Q: What does harmonic transition-state theory on optB88-vdW//rev-vdW-DF2 give for N2H4* dissociation to NH2NH* + H* on F/Ru(0001) with 11.8 F atoms/nm² (slab cell with a surface area of 1.02 nm²) (remark: the same calculation in rev-vdW-DF2 missed its lab check on clean surfaces' barriers; the barrier may be too high, as the path starts above the reactants' lowest state)?
A: The log10 of the forward rate constant in s⁻¹ at 200 °C is -9.8, the log10 of the forward rate constant in s⁻¹ at 300 °C is -5.7, the log10 of the forward rate constant in s⁻¹ at 400 °C is -2.9 and the log10 of the site-normalized backward rate constant in s⁻¹ at unit coverages, 300 °C is 3.1.

Q: What does harmonic transition-state theory on optB88-vdW//rev-vdW-DF2 give for Rh(hfac)(CO)2* → Rh(CF3C(O)CC(CF3)O)(CO)2* + H* on Rh(211) with 5.6 CO nm⁻² preadsorbed (1.78 nm² cell, hfac: hexafluoroacetylacetonate) (remark: the same calculation in rev-vdW-DF2 missed its lab check on clean surfaces' barriers; may be too fast, as any rise to the separated fragments isn't counted)?
A: The log10 of the forward rate constant in s⁻¹ at 200 °C is 3.4, the log10 of the forward rate constant in s⁻¹ at 300 °C is 5.2, the log10 of the forward rate constant in s⁻¹ at 400 °C is 6.5 and the log10 of the probability of reaction per impinging gas molecule at 300 °C, provided the layer does not block it is 0.0.